{"compound": "underdense amorphous InGaZnO4 of density 4.75 g/cm³", "system": "O atom (bonded to 1 In, 1 Ga and 2 Zn; 3.07 Å from the defect) at an O vacancy holding one H (charge -1; as H on metal; the missing O was bonded to 3 In; nearest metals In at 1.7 Å, In at 1.7 Å, In at 2.2 Å, Zn at 3.1 Å and Zn at 3.3 Å)", "method": "r²SCAN", "remark": "such values missed their lab check; a learned potential made the glass; it may ionize in a larger cell; metals trap two of the electrons, and in HSE06 such forms are almost never as stable as charge +1; the sign means little, as η is near 1", "¹⁷O quadrupole coupling C_Q (eQV_zz/h) [MHz]": 3.48, "EFG asymmetry parameter η": 0.95}
{"compound": "hydroxylated (101) surface of α-cristobalite SiO2, 4.9 OH nm⁻², all single silanols", "system": "reaction O-Fe(iPr-amd)* + H2O + H2O → O-Fe(OH)* + HiPr-amd + H2O (co-reactant's ligand exchange; following O-H* + Fe(iPr-amd)2 → O-Fe(iPr-amd)* + HiPr-amd; the grafted Fe is bonded to one O and one OH of the surface; iPr-amd = N,N'-diisopropylacetamidinato), 1.63 nm² surface cell", "method": "transition-state theory on r2SCAN+rVV10", "remark": "this method missed its lab check on barriers; the products lie above the transition state", "common logarithm of the rate constant in s⁻¹ for the adsorbed reactant to cross the barrier at 100 °C": 10.7, "common logarithm of the rate constant in s⁻¹ for the adsorbed reactant to cross the barrier at 200 °C": 10.9, "common logarithm of the rate constant in s⁻¹ for the adsorbed reactant to cross the barrier at 300 °C": 11.1, "common logarithm of the rate constant in s⁻¹ for the adsorbed reactant to cross the barrier at 400 °C": 11.2}
{"compound": "elementary step Ti(CH3)Cl3* → TiCl3* + CH3* over the Si termination of C49-TiSi2(021) indexed with a < c < b", "method": "optB88-vdW//rev-vdW-DF2", "remark": "the same calculation in rev-vdW-DF2 missed its lab check; an adsorbed state has a lower form, perhaps behind a barrier; DFT didn't follow the whole path", "energy barrier for the surface reaction from the adsorbed initial state [eV]": 0.53}
{"compound": "β-Si3N4(0001) (NH2: 6.0 nm⁻², NH: 6.0 nm⁻²)", "system": "band of the twist of NH2 bonded to Hf and Si (mixed with the rock of NH2 bonded to Hf and Si; the lower in wavenumber of 2 such; one mode per cell) at the reacting site after the step N-H* + N-HfCl3* → (N)2HfCl2* + HCl (earlier: HfCl4 binds at N-H and loses Cl as HCl), cell area 1.5 nm²", "method": "r2SCAN+rVV10", "remark": "such values missed their lab check in r2SCAN+rVV10; the product may have lower forms", "vibrational frequency in the harmonic approximation [cm-1]": 861, "harmonic frequency with H replaced by D [cm-1]": 700}
{"compound": "amorphous HfO2 with 6.7 OH per nm²", "system": "Cl atom (in Cl5W; bonded to W; Cl-W 2.27 Å; one of 3 alike) of reacted WCl6 (split into Cl5W (on Hf and O) and Cl (on Hf)), coverage 0.84 per nm²", "method": "r2SCAN+rVV10", "remark": "one small patch, and a learned potential made the glass; other products may be lower", "height z (z = 0 at the top heavy atom of the adsorbate-free surface) [Å]": 1.8}
{"compound": "amorphous Ga-Zn-O with Ga:Zn = 1:2", "system": "O atom (neighbours Ga at 1.87 Å (which has 3 O), Zn at 1.92 Å (4 O), Zn at 2.02 Å (4 O), Zn at 2.17 Å (5 O); 3.15 Å from the defect) at an O vacancy holding one H (charge 0; as H on metal; the missing O was bonded to 2 Ga and 1 Zn; nearest metals Ga at 1.7 Å, Ga at 2.0 Å, Zn at 2.1 Å, Zn at 2.5 Å and Zn at 3.4 Å)", "method": "LAK on r2SCAN geometries", "remark": "a learned potential made the glass; this form is never the stable one in HSE06", "integrated s spin density within the atom's PAW sphere [electrons]": 0.005, "p contribution to the atom's net spin in its projector augmented-wave (PAW) sphere [electrons]": 0.045}
{"compound": "Ta4N5", "space_group": "I4/m", "system": "Rh-on-N substitution, lowest of the nonequivalent sites, elemental-reference or zero-vacancy-energy bounds for the rich limits, equilibrium with other compounds disregarded", "method": "r²SCAN", "remark": "not checked against measurements", "solution energy of Rh under Ta-rich conditions, relative to bulk Rh [eV]": 1.03, "solution energy of Rh under N-rich conditions, relative to bulk Rh [eV]": 2.60}
{"compound": "alpha-quartz GeO2", "system": "interstitial Sn atom, lowest-energy state along the hop path", "method": "PBEsol", "remark": "depends on the cell's size; a rival form or path lies close; not checked against measurements", "algebraically smallest eigenvalue of P_ij, the elastic dipole tensor, in the +4 charge state with E_F at the valence-band edge (positive if the crystal expands) [eV]": -7.5, "intermediate principal double-force moment of the defect (elastic dipole, positive = expansive), charge +4, Fermi level at the top of the valence band [eV]": -2.9, "most positive principal value of the elastic dipole tensor for charge state +4, Fermi level pinned at the VBM (positive for an expansive defect) [eV]": 1.7}
{"compound": "a-InGaZnO (In:Ga:Zn = 1:1:2)", "system": "Zn atom (bonded to 4 O; to 5 O without the defect; 2.56 Å from the defect) at an O vacancy holding two H (charge 0; as two H on metals; the missing O was bonded to 2 In and 2 Zn; nearest metals Zn at 1.8 Å, In at 2.2 Å, In at 2.4 Å, Zn at 2.6 Å and Ga at 3.3 Å)", "method": "LAK on r2SCAN geometries", "remark": "such values missed their lab check; a learned potential made the glass", "C_Q(⁶⁷Zn) [MHz]": 20.2}
{"compound": "clean AlN(10-10) surface", "system": "Cl atom (in Cl3Si; bonded to Si; Cl-Si 2.02 Å; one of 2 alike) of the adsorbed product of the step Si2Cl6 → SiCl3* + SiCl3* (SiCl3 = trichlorosilyl), 1.08 nm⁻² coverage", "method": "HSE06 ΔSCF on r2SCAN+rVV10 geometries", "remark": "not checked against measurements; the product may have lower forms", "Cl 2p3/2 binding energy minus that of Cl bonded to Si in gaseous Si2Cl6 [eV]": -1.37}
{"compound": "non-crystalline Ga2O3", "system": "O atom (bonded to 3 Ga; 3.63 Å from the defect) at interstitial H (charge -1; as a hydroxyl; nearest metals Ga at 2.4 Å, Ga at 2.5 Å, Ga at 2.6 Å, Ga at 2.6 Å and Ga at 2.9 Å)", "method": "r²SCAN", "remark": "not checked against measurements; a learned potential made the glass; metals trap two of the electrons; includes a lasting rearrangement of the glass; without the cell's charged background, about 0.2 eV higher per unit of positive charge; with the core hole its sign may differ", "O 1s XPS binding energy shift (initial-state approximation) referenced to the mean of all O sites in the defect-free film [eV]": -0.34, "change in the atom's initial-state O 1s binding energy on introducing the defect [eV]": -0.14}
{"compound": "hydroxylated anatase TiO2(001), with 4.7 terminal OH per nm²", "system": "surface Ti atom (bonded to 5 O, and to Br of the adsorbate; 1.6 Å below the adsorbate-free surface's top heavy atom; one of 4 alike) beside intact adsorbed HfBr4, coverage 0.78 per nm²", "method": "PBEsol ΔSCF on r2SCAN+rVV10 geometries", "remark": "its lab check passed, but had no case like this; the real surface's full reconstruction is left out; its calibration, in a metal, may not carry over; less sure, as electrons probably drifted into a level that the hole pulls down; less sure for a transition metal in a compound", "E_B(Ti 2p3/2) (adsorbate-free surface E_vac = 0, calibrated to one experimental line) [eV]": 462.56}
{"compound": "aqueous conversion of [Ag(C3H2O4)2]³⁻ (linear, singlet, ligand bound by 2 carboxyl O) to [Ag(C3H2O4)2]³⁻ (seesaw, singlet, ligand bound by 4 carboxyl O)", "system": "ligand, in any protonation state: malonate", "method": "ωB97M-V/SMD//B3LYP-D4 with 12 explicit outer waters and a learned potential's vibrations", "remark": "not checked against measurements; unsure by about 10 kJ/mol", "standard Gibbs energy change at 25 °C [kJ/mol]": 2.0}
{"compound": "3C-SiC", "space_group": "F-43m", "system": "interstitial N, net spin 1 μB at charge 0 and 0 μB at charge -1", "method": "HISS", "remark": "a lower electronic state was found; such values missed their lab check", "vertical optical ionization energy, electron to the conduction band, initial charge state -1 [eV]": 1.10, "E_em for hole capture at q = -1 (vertical, if radiative) [eV]": 1.65}
{"compound": "monoclinic ZrO2", "space_group": "P21/c", "system": "La on Zr's site next to Si on Zr's site, charge -1, atom: O with 3 Zr at 2.04 to 2.16 Å, 3.2 Å from the defect", "method": "r²SCAN", "ground-state Bader charge of O [e]": -1.29, "Δq_Bader(O) relative to the pristine bulk [e]": 0.07}
{"compound": "amorphous Al2O3 with 7.2 OH groups per square nanometer", "system": "reaction O-H* + WF6 → O-WF5* + HF (first ligand exchange), 1.11 nm² surface cell", "method": "r2SCAN+rVV10", "remark": "this method missed its lab check on barriers; one patch of a glass that a learned potential made; other bonds change too", "barrier height referenced to the adsorbed state [eV]": 0.38, "E_TS − E(separated reactants) [eV]": -1.04, "reverse barrier from the adsorbed products [eV]": 0.42, "energetic span of the reaction path, desorption included (largest rise from any state to a later one) [eV]": 0.64}
{"compound": "Si(100)-(2×1) with one NH2 and one H coadsorbed on each dimer in a non-alternating arrangement along the row", "system": "Si atom (in SiH3; bonded to 3 H, and to Si of the surface) of reacted Si2H6 (split into H5NSi (with NH2 from the slab, with no bond to the surface) and SiH3 (on Si)), 0.85 nm⁻² coverage", "method": "r2SCAN on r2SCAN+rVV10 geometries", "remark": "other products may be lower", "ground-state Bader charge of Si [e]": 1.97, "Bader atomic charge q(Si) in the core-hole final state, hole charge counted [e]": 0.85, "core-hole-induced increase in the adsorbate's Bader electron count (overestimates CT)": 0.88}
{"compound": "*CHCCHCHO → *CHCHCCH + *O over Rh(100)", "method": "r2SCAN+rVV10//rev-vdW-DF2", "remark": "not checked against measurements", "energy change of the surface reaction, each species adsorbed on its own [eV]": -0.13}
{"compound": "nitrogen on the oxygen site near the interface of a-HfO2 on a-InGa3Zn2O8", "system": "a-InGa3Zn2O8 side, 1.5 Å from interface 1, local coordination 2 Ga + 1 Hf", "method": "HSE06", "remark": "one site in one model; one charge is only metastable; the glass itself may hold the carrier; includes a wider rearrangement of the stack; not converged with the cell's size; this method missed its lab check; includes rebonding", "vertical charge transition level above the VBM of amorphous InGa3Zn2O8 (charge 0 → +1) [eV]": 0.44, "Franck-Condon relaxation energy in charge state +1 after the vertical transition from 0 [eV]": 2.99, "ΔQ (+1/0) [amu^½ Å]": 32.8}
{"compound": "atomic Br adsorbed on Al-terminated γ-TiAl(110) precovered with 7.3 Br per nm²", "system": "surface cell area 1.37 nm²", "method": "RPBE//rev-vdW-DF2", "remark": "the same calculation in rev-vdW-DF2 missed its lab check on clean surfaces; the surface itself rearranges; an adsorbed state may be short-lived; the layer has a lower arrangement that the search missed; may include a further rebuilding of the surface", "adsorption energy E_ads (negative = bound) [eV]": -2.60}
{"compound": "ZnO", "system": "S-on-O substitution, charge +1, spin 1/2, about C1 symmetry, nucleus: Zn with 3 O at 1.95 to 1.96 Å and 1 S at 2.26 Å, 2.26 Å from the atom with the most spin", "method": "r2SCAN on HSE06 geometries", "remark": "this charge is never the stable one; not fully relaxed; probably depends on the cell's size; sensitive to the k-mesh", "eQV_zz/h (⁶⁷Zn) [MHz]": 9.92, "site spin magnetisation (Voronoi-cell integration) [electrons]": 0.006}
{"compound": "the reaction (CH3)3CNH2* → CH3C(CH2)(CH3)NH2* + H* on Mo(110) precovered with 5.3 I per nm²", "system": "1.12 nm² cell", "method": "rev-vdW-DF2", "remark": "this method missed its lab check on clean surfaces' barriers", "energy barrier for the surface reaction from the adsorbed initial state [eV]": 0.93, "transition-state destabilisation relative to the clean surface, both energies referenced to the gas (positive = less stable) [eV]": 0.91}
{"compound": "Ru(10-10) with 4.4 F per nm² on its terrace", "system": "etch step *RuF2 + *F → RuF3(g) (the Ru is an adatom, and takes F from the terrace), 0.92 nm² cell", "method": "transition-state theory on r2SCAN+rVV10", "remark": "not checked against measurements; its electronic state is in doubt; r2SCAN+rVV10's magnetism here may be an artefact; the products lie above the transition state", "log10 of the rate constant for crossing the barrier (in s⁻¹) at 25 °C": 11.1, "log10 of the rate constant for crossing the barrier (in s⁻¹) at 250 °C": 11.9, "log10 of the rate constant for crossing the barrier (in s⁻¹) at 600 °C": 12.3}
{"compound": "a-InGaZnO (In:Ga:Zn = 3:1:1)", "system": "O atom (bonded to 3 In and 1 Zn; 2.78 Å from the defect) at an O vacancy (charge 0; the missing O was bonded to 1 In and 2 Ga; nearest metals In at 1.4 Å, Ga at 1.8 Å, Ga at 2.3 Å, In at 3.5 Å and In at 3.5 Å)", "method": "r²SCAN", "remark": "not checked against measurements; a learned potential made the glass; it may ionize in a larger cell; with the core hole its sign may differ", "O 1s XPS binding energy shift (initial-state approximation) referenced to the mean of all O sites in the defect-free film [eV]": -0.05, "change in the atom's initial-state O 1s binding energy on introducing the defect [eV]": 0.08}
{"compound": "CuCl(110)", "system": "reaction Cu(CO)* + Cl* → Cu vacancy + CuCl(CO)(g) at a top Cu atom (originally bonded to 3 Cl), 1.60 nm² cell", "method": "ωB97M-V//r2SCAN+rVV10", "remark": "not checked against measurements; the whole slab distorted, so it may not be the real surface", "E_des(etch product) [eV]": 1.77}
{"compound": "InP", "system": "As-on-In substitution, spin-polarized, total moment 1 μB at charge state +1 and 0 μB at charge state 0", "method": "DD-r2SCAN", "remark": "such values missed their lab check", "vertical transition energy for radiative electron capture, initial charge state +1 [eV]": 0.37, "vertical optical ionization energy, electron to the conduction band, initial charge state 0 [eV]": 0.74, "E_em for hole capture at q = 0 (vertical, if radiative) [eV]": 0.74, "vertical photoionisation energy for hole release from charge state +1 [eV]": 1.11}
{"compound": "h-BN", "space_group": "P63/mmc", "system": "Be on B's site next to Si on B's site, at the measured lattice, charge 0", "method": "r²SCAN", "q_Bader(B) for one atom 3.3 Å from the defect center [e]": 2.22, "mean QTAIM charge q(B) of 4 atoms 3.4 Å from the centre of the defect [e]": 2.22, "mean QTAIM charge q(B) of 2 atoms 3.8 Å from the centre of the defect [e]": 2.21, "q_Bader(B) for one atom 3.9 Å from the defect center [e]": 2.22}
{"compound": "amorphous Si2N2O with surface concentrations [NH2] = 1.7 nm⁻², [OH] = 3.4 nm⁻² and [NH] = 3.4 nm⁻²", "system": "etch step (*NH)(*O)SiF2 + HF(g) + HF(g) → (*NH)SiF3 + *OH + HF(g) (HF breaking the Si-O back bond, with a second HF as the proton's relay; once the site has reacted with 1 HF), at the Si coordinated before reaction to two F (1.58, 1.60 Å), one O (1.62 Å) and one N (1.68 Å), the 1.62 Å bond breaking, 1.18 nm² cell", "method": "HSE06-D3(BJ)//r2SCAN+rVV10", "remark": "r2SCAN+rVV10 missed its lab check on barriers; a higher saddle may lie on the way; a proton is already shared or passed in the adsorbed state; its edge-sharing tetrahedra may be unusually reactive; one patch of a glass that a learned potential made; one site of one small amorphous model; the saddle covers only a later part of the step; the surface is metastable, as it has a lower form", "E_act (adsorbed reactants → TS) [eV]": 1.99}
{"compound": "single rhenium adatom on a bare TaC(100) surface", "method": "r2SCAN+rVV10", "remark": "this method missed its lab check on barriers; functionals disagree on its spin", "lowest-barrier direction's hop activation energy [eV]": 0.389}
{"compound": "Hf0.5Zr0.5O2:Ce (12.5 cat%) in the monoclinic P21/c phase", "system": "film constrained in plane to the (001) net of the polar phase, biaxially strained by 0%, own lowest-energy orientation, alloy modeled by one Hf14Zr14Ce4O64 SQS", "method": "r2SCAN+rVV10", "remark": "not checked against measurements", "total energy relative to the ferroelectric orthorhombic (Pca2_1) film [meV per formula unit]": -4.7}
{"compound": "reaction 19/16 Mo5Si3(s) + MoF5(g) → 37/16 Mo3Si(s) + 5/4 SiF4(g)", "method": "r2SCAN+rVV10//rev-vdW-DF2", "remark": "this method missed its lab check, putting depositions too far uphill", "ΔE_rxn (electronic) [eV]": -5.09, "free energy of reaction, ΔG_r, at 200 °C and a partial pressure of 1 bar for each gas [eV]": -4.94, "free energy of reaction, ΔG_r, at 300 °C and a partial pressure of 1 bar for each gas [eV]": -4.91, "free energy of reaction, ΔG_r, at 400 °C and a partial pressure of 1 bar for each gas [eV]": -4.89}
{"compound": "F-43m phase of GaSb with Si-for-Ga substitution at 6.25% of the Ga positions (doping level 1.1×10²¹ cm⁻³)", "system": "periodically arranged neutral impurities, cell dimensions from r2SCAN+rVV10 for the undoped crystal, no spin-orbit interaction", "method": "TASK on r2SCAN geometries", "remark": "not checked against measurements", "VBM energy of the doped crystal relative to the pristine VBM, after alignment at the host cores [eV]": -0.100, "spectral weight retained by the valence band edge [%]": 98, "silicon character of the valence band edge [%]": 0.7, "shift of the conduction band minimum on doping, referenced to the host atomic cores [eV]": -0.180, "unfolded weight at the conduction band edge E_c [%]": 94, "fraction of the conduction band edge state on silicon [%]": 4.8}